First-principles data

DFT (r2SCAN) predicts that an atomically thin sheet of ZrSnSe4 [#44] (2 layers thick) (remark: doubtful) has an ionization energy of 5.68 eV.